DFT results

According to DFT-LDA, N2YZr (space group No. 166) has a volume of 12.6 Å³/atom.
At the DFT (r2SCAN) level, GaIn4Ru20Sc15 (space group No. 87) shows a volume of 16.1 Å³/atom.
According to r²SCAN+rVV10, Li5Ga7Al3Sn5Sb5 (space group Pmm2) has a volume of 24.4 Å³/atom.
At the DFT (r2SCAN) level, Sc2WB6 (space group P6/mmm) shows a volume of 9.3 Å³/atom.